Computed values

## CsYSeS (P63mc)
r2SCAN+rVV10 shifted to the HSE06 gap results
long-wavelength index of refraction: 2.22
high-frequency dielectric constant: 4.93
index of refraction at 589 nm: 2.34
long-wavelength birefringence: 0.049
refractive-index anisotropy at 589 nm: 0.067
Abbe number Vd: 14

## C14H14CdN4S2 (P21/c, #14)
r2SCAN+rVV10 shifted to the HSE06 gap results
long-wavelength index of refraction: 1.79
high-frequency dielectric constant: 3.20
index of refraction at 589 nm: 1.83
long-wavelength birefringence: 0.338
refractive-index anisotropy at 589 nm: 0.370
Abbe number Vd: 25

## RbSb4F13 (I4/m)
r2SCAN+rVV10 shifted to the HSE06 gap results
long-wavelength index of refraction: 1.66
high-frequency dielectric constant: 2.77
index of refraction at 589 nm: 1.69
long-wavelength birefringence: 0.015
refractive-index anisotropy at 589 nm: 0.016
Abbe number Vd: 40

## SrPtF6 (R-3m)
r2SCAN shifted to the HSE06 gap results
long-wavelength index of refraction: 1.67
high-frequency dielectric constant: 2.78
index of refraction at 589 nm: 1.69
long-wavelength birefringence: 0.083
refractive-index anisotropy at 589 nm: 0.088
Abbe number Vd: 49

## RbCo2RhCl8 (R-3)
r2SCAN+U+rVV10 shifted to the HSE06 gap results
long-wavelength index of refraction: 1.97
high-frequency dielectric constant: 3.88
index of refraction at 589 nm: 2.06
long-wavelength birefringence: 0.002
refractive-index anisotropy at 589 nm: 0.004
Abbe number Vd: 11

## Ba10N5ClF4 (R-3m, #166)
r2SCAN shifted to the HSE06 gap results
long-wavelength index of refraction: 2.17
high-frequency dielectric constant: 4.73
index of refraction at 589 nm: 2.41
long-wavelength birefringence: 0.009
refractive-index anisotropy at 589 nm: 0.064
E_onset (direct absorption, α = 1/μm): 2.13 eV

## pyrochlore Nd2Sn2O7
r2SCAN shifted to the HSE06 gap results
remark: 4f levels left out
long-wavelength index of refraction: 1.97
high-frequency dielectric constant: 3.89
index of refraction at 589 nm: 2.01
Abbe number Vd: 39
E_onset (direct absorption, α = 1/μm): 4.98 eV
calculated excess of the optical onset over the energy gap: 0.53 eV

## ordered BaTe0.25Se0.75 (Pmmm, #47)
r2SCAN+rVV10 shifted to the HSE06 gap results
long-wavelength index of refraction: 2.23
high-frequency dielectric constant: 4.99
index of refraction at 589 nm: 2.39
long-wavelength birefringence: 0.002
refractive-index anisotropy at 589 nm: 0.007
E_onset (direct absorption, α = 1/μm): 2.80 eV

## RbSrVCl6 (P312, #149)
r2SCAN+U+rVV10 shifted to the HSE06 gap results
long-wavelength index of refraction: 1.65
high-frequency dielectric constant: 2.71
index of refraction at 589 nm: 1.68
long-wavelength birefringence: 0.019
refractive-index anisotropy at 589 nm: 0.021
Abbe number Vd: 31

## BaAg4Br6 (I-42m, #121)
r2SCAN+rVV10 shifted to the HSE06 gap results
long-wavelength index of refraction: 1.97
high-frequency dielectric constant: 3.88
index of refraction at 589 nm: 2.03
long-wavelength birefringence: 0.068
refractive-index anisotropy at 589 nm: 0.076
Abbe number Vd: 20

## Cm5Nb2O12 (C2/m, #12)
r2SCAN shifted to the HSE06 gap results
long-wavelength index of refraction: 2.27
high-frequency dielectric constant: 5.13
index of refraction at 589 nm: 2.08
long-wavelength birefringence: 0.245
refractive-index anisotropy at 589 nm: 0.683
E_onset (direct absorption, α = 1/μm): 1.81 eV

## TlMgGaO4 (R3m)
r2SCAN shifted to the HSE06 gap results
long-wavelength index of refraction: 2.02
high-frequency dielectric constant: 4.06
index of refraction at 589 nm: 2.10
long-wavelength birefringence: 0.046
refractive-index anisotropy at 589 nm: 0.041
E_onset (direct absorption, α = 1/μm): 2.89 eV

## SrZnOS (Cmc21, #36)
r2SCAN shifted to the HSE06 gap results
long-wavelength index of refraction: 2.03
high-frequency dielectric constant: 4.13
index of refraction at 589 nm: 2.10
long-wavelength birefringence: 0.126
refractive-index anisotropy at 589 nm: 0.148
Abbe number Vd: 23

## PbHg3F8 (Pm-3m, #221)
r2SCAN shifted to the HSE06 gap results
long-wavelength index of refraction: 1.84
high-frequency dielectric constant: 3.37
index of refraction at 589 nm: 1.89
Abbe number Vd: 18
E_onset (direct absorption, α = 1/μm): 3.81 eV
calculated excess of the optical onset over the energy gap: 0.87 eV

## Na2BaOS (Cmcm, #63)
r2SCAN shifted to the HSE06 gap results
long-wavelength index of refraction: 1.93
high-frequency dielectric constant: 3.74
index of refraction at 589 nm: 2.00
long-wavelength birefringence: 0.015
refractive-index anisotropy at 589 nm: 0.017
Abbe number Vd: 20

## inverse spinel NiFe2O4 (Imma, #74)
r2SCAN+U shifted to the HSE06 gap results
long-wavelength index of refraction: 2.26
high-frequency dielectric constant: 5.10
index of refraction at 589 nm: 2.39
long-wavelength birefringence: 0.070
refractive-index anisotropy at 589 nm: 0.095
Abbe number Vd: 12
experiment: NiFe2O4 (spinel, Fd-3m): electronic permittivity 7 (at 5000 nm, real part at about 5 um, above lattice modes, infrared optical constants); NiFe2O4 (trevorite, Fd-3m): refractive index 2.3 (at 589 nm)

## Sr2NbN3 (Cmc21, #36)
r2SCAN shifted to the HSE06 gap results
long-wavelength index of refraction: 2.28
high-frequency dielectric constant: 5.21
index of refraction at 589 nm: 2.39
long-wavelength birefringence: 0.088
refractive-index anisotropy at 589 nm: 0.098
Abbe number Vd: 15

## BiGaHfO5 (C2/c)
r2SCAN shifted to the HSE06 gap results
long-wavelength index of refraction: 2.17
high-frequency dielectric constant: 4.69
index of refraction at 589 nm: 2.24
long-wavelength birefringence: 0.080
refractive-index anisotropy at 589 nm: 0.078
Abbe number Vd: 21

## Cs3TcF7 (P4/mbm)
r2SCAN shifted to the HSE06 gap results
long-wavelength index of refraction: 1.55
high-frequency dielectric constant: 2.40
index of refraction at 589 nm: 1.56
long-wavelength birefringence: 0.006
refractive-index anisotropy at 589 nm: 0.006
Abbe number Vd: 65

## La2TiPdAs2O2 (P-4m2, #115)
r2SCAN shifted to the HSE06 gap results
long-wavelength index of refraction: 3.32
high-frequency dielectric constant: 11.0
index of refraction at 589 nm: 3.00
long-wavelength birefringence: 0.673
refractive-index anisotropy at 589 nm: 0.185
E_onset (direct absorption, α = 1/μm): 0.98 eV

## RaEu2PdO5 (P4/mbm, #127)
r2SCAN shifted to the HSE06 gap results
long-wavelength index of refraction: 2.55
high-frequency dielectric constant: 6.53
index of refraction at 589 nm: 3.26
long-wavelength birefringence: 0.111
refractive-index anisotropy at 589 nm: 0.268
E_onset (direct absorption, α = 1/μm): 2.32 eV

## K5Na(S2O6)2Cl2 (P4/mnc, #128)
r2SCAN shifted to the HSE06 gap results
long-wavelength index of refraction: 1.59
high-frequency dielectric constant: 2.51
index of refraction at 589 nm: 1.60
long-wavelength birefringence: 0.000
refractive-index anisotropy at 589 nm: 0.002
Abbe number Vd: 58

## Cu2ZnSiTe3S (Cm, #8)
r2SCAN shifted to the HSE06 gap results
long-wavelength index of refraction: 3.01
high-frequency dielectric constant: 9.03
index of refraction at 589 nm: 3.39
long-wavelength birefringence: 0.163
refractive-index anisotropy at 589 nm: 0.567
E_onset (direct absorption, α = 1/μm): 1.45 eV

## Ca5Po4Se (Immm, #71)
r2SCAN+rVV10 shifted to the HSE06 gap results
long-wavelength index of refraction: 2.54
high-frequency dielectric constant: 6.45
index of refraction at 589 nm: 2.77
long-wavelength birefringence: 0.007
refractive-index anisotropy at 589 nm: 0.010
E_onset (direct absorption, α = 1/μm): 3.05 eV